LaY2Ag2Al7 (space group R-3m) was studied in r2SCAN, where its modulus of rigidity equals 62.4 GPa, its Young's modulus (Y) equals 152 GPa, its ν equals 0.22, its ρ equals 5.01 g cm⁻³, its hydrostatic bulk modulus equals 89.1 GPa and its universal elastic anisotropy index equals 0.01.